DFT results

| Crystal | Symmetry | System | Theory | Result |
|---|---|---|---|---|
| Ti4Ru5Ni | P4/mmm | - | MACE-MPA-0 (machine-learned potential) | softest optical mode frequency at q = 0 (negative if unstable) 64.67 cm^-1 |
| SrPtSb | P-6m2 | - | GGA-PBE | softest optical mode frequency at q = 0 (negative if unstable) 71.29 cm^-1 |
| Al3As2Sb | P3m1 | (10-10) in-plane biaxial strain of +0.5% | GGA-PBEsol | softest optical mode frequency at q = 0 (negative if unstable) 51.00 cm^-1 |
| rock-salt yttrium monoselenide | - | (001) in-plane biaxial strain of -2.4% | GGA-PBEsol | softest optical mode frequency at q = 0 (negative if unstable) 202.8 cm^-1 |
| Mg2ZnO3 | Immm | +1% biaxial strain in the (010) plane | GGA-PBE | softest optical mode frequency at q = 0 (negative if unstable) 131.5 cm^-1; ⟨ε∞⟩ 3.843 |
| TlGaPAs | Pmm2 | +1% uniaxial deformation along [001] | DFT-LDA | softest optical mode frequency at q = 0 (negative if unstable) 50.38 cm^-1 |
| MgCdSSe | P3m1 | +3.6% uniaxial deformation along [11-20] | GGA-PBEsol | softest optical mode frequency at q = 0 (negative if unstable) 46.64 cm^-1; ⟨ε∞⟩ 5.470; orientationally averaged refractive index in the long-wavelength limit 2.339 |
| In2GaSb3 | Imm2 | - | PET-OMat-S (machine-learned potential) | softest optical mode frequency at q = 0 (negative if unstable) 35.28 cm^-1 |
| ZrPtS4 | P2/m | +1.6% biaxial strain in the (100) plane, other dimensions held | PBE+D3(BJ) | softest optical mode frequency at q = 0 (negative if unstable) -117.5 cm^-1 |
| AlInGa2O6 | P-3m1 | - | SevenNet-l3i5 (machine-learned potential) | softest optical mode frequency at q = 0 (negative if unstable) 93.91 cm^-1 |
| YTl2GaSe4 | P2/m | - | PET-OMat-S (machine-learned potential) | softest optical mode frequency at q = 0 (negative if unstable) -48.53 cm^-1 |
| rutile tin dioxide | P42/mnm | -1% uniaxial deformation along [001] | rigid-ion Morse (force field) | softest optical mode frequency at q = 0 (negative if unstable) 170.6 cm^-1 |